Calculated properties

[r2SCAN meta-GGA] SnCdAg2Se2Te2 [C2]: relative energy E_rel (reference: Fmm2 ordering) = -7.355 meV atom⁻¹
[r2SCAN meta-GGA] HgAg2GeO4 [Aem2]: relative energy E_rel (reference: Fmm2 ordering) = 1.374 meV atom⁻¹
[HSE06 hybrid DFT] SnCdCu2S2Se2 [Amm2]: relative energy E_rel (reference: Fmm2 ordering) = -0.768 meV atom⁻¹
[GGA-PBEsol] CdAg2SiSe2Te2 [Pm]: relative energy E_rel (reference: Fmm2 ordering) = -1.358 meV atom⁻¹
[SG4] ZnAg2SiS2Te2 [Pm] (remark: doubtful: it includes the strain energy of another functional's geometry): relative energy E_rel (reference: Fmm2 ordering) = 2.320 meV atom⁻¹
[MEAM (force field)] Cr3FeCo4 [Pmm2]: relative energy E_rel (reference: Fmm2 ordering) = -0.872 meV atom⁻¹
[r2SCAN meta-GGA] Al3Mn3SiGe2 [Aem2]: relative energy E_rel (reference: Fmm2 ordering) = -2.251 meV atom⁻¹
[PBE0-1/3] SnCs2BrCl3I2 [Amm2] (remark: doubtful: it includes the strain energy of another functional's geometry): relative energy E_rel (reference: Fmm2 ordering) = 5.104 meV atom⁻¹
[GGA-PBEsol] TiZnCu2S2Se2 [C2]: relative energy E_rel (reference: Fmm2 ordering) = -0.021 meV atom⁻¹
[GGA-PBEsol] Ag2SbGaTe4 [C2]: relative energy E_rel (reference: Fmm2 ordering) = 11.54 meV atom⁻¹
[HSE06 hybrid DFT] HgCu2SiSe2Te2 [C2] (remark: doubtful: it includes the strain energy of another functional's geometry): relative energy E_rel (reference: Fmm2 ordering) = 18.31 meV atom⁻¹
[OFR2] NbTi3Si2 [Cmmm] (remark: doubtful: it includes the strain energy of another functional's geometry): relative energy E_rel (reference: Fmm2 ordering) = 11.43 meV atom⁻¹
[r2SCAN meta-GGA] Ti2Zr2Si3GeTe4 [Cc] (remark: doubtful: it includes the strain energy of another functional's geometry): relative energy E_rel (reference: Fmm2 ordering) = 3.294 meV atom⁻¹
[vdW-DF-C09] Sn2In4Ag2Au3Cu [Pmm2] (remark: doubtful: it includes the strain energy of another functional's geometry): relative energy E_rel (reference: Fmm2 ordering) = 2.534 meV atom⁻¹
[r2SCAN meta-GGA] SnZnAg2S2Te2 [Ama2] (remark: doubtful: it includes the strain energy of another functional's geometry): relative energy E_rel (reference: Fmm2 ordering) = 62.14 meV atom⁻¹
[OFR2] Ag2GeSiTe4 [C2] (remark: doubtful: it includes the strain energy of another functional's geometry): relative energy E_rel (reference: Fmm2 ordering) = 36.84 meV atom⁻¹
[optB88-vdW] ZrAg3Se4 [Amm2] (remark: doubtful: it includes the strain energy of another functional's geometry): relative energy E_rel (reference: Fmm2 ordering) = 28.27 meV atom⁻¹
[PBEsol+D3] Li2HgSiS2Se2 [Ama2] (remark: doubtful: it includes the strain energy of another functional's geometry): relative energy E_rel (reference: Fmm2 ordering) = 13.79 meV atom⁻¹
[HSE06 hybrid DFT] SnHgAg2S2Se2 [C2] (remark: doubtful: it includes the strain energy of another functional's geometry): relative energy E_rel (reference: Fmm2 ordering) = 0.085 meV atom⁻¹
[HSE06 hybrid DFT] In3AlMo2Sc [Cmmm], Cmmm atomic arrangement with 50% mixed pairs (remark: doubtful: it includes the strain energy of another functional's geometry): relative energy E_rel (reference: Fmm2 ordering) = -0.278 meV atom⁻¹
[PET-MAD-S 1.6 (machine-learned potential)] Al2SnGeP4 [Amm2], Amm2 atomic arrangement with 0% mixed pairs: relative energy E_rel (reference: Fmm2 ordering) = 2.982 meV atom⁻¹
[HSEsol] Zn2Cd2SeTe3 [Amm2] (remark: doubtful: it includes the strain energy of another functional's geometry): relative energy E_rel (reference: Fmm2 ordering) = 7.486 meV atom⁻¹
[r2SCAN+D3(BJ)] Zr4N4AtI3 [Amm2]: relative energy E_rel (reference: Fmm2 ordering) = 0.478 meV atom⁻¹
[GGA-PBEsol] SnHgLi2S2Te2 [Ama2]: relative energy E_rel (reference: Fmm2 ordering) = 76.23 meV atom⁻¹
[HSE06 hybrid DFT] TaRbCs2S2Se2 [P2]: relative energy E_rel (reference: Fmm2 ordering) = -2.459 meV atom⁻¹
[rSCAN] CdLi2GeSe2Te2 [Ama2] (remark: doubtful: it includes the strain energy of another functional's geometry): relative energy E_rel (reference: Fmm2 ordering) = 106.1 meV atom⁻¹
[PET-MAD-S 1.6 (machine-learned potential)] HgAg2SiSe2Te2 [Cm], Cm atomic arrangement with 50% mixed pairs: relative energy E_rel (reference: Fmm2 ordering) = -0.670 meV atom⁻¹
[DFT-LDA] HgAg2GeSe2Te2 [P1] (remark: doubtful: it includes the strain energy of another functional's geometry): relative energy E_rel (reference: Fmm2 ordering) = 43.81 meV atom⁻¹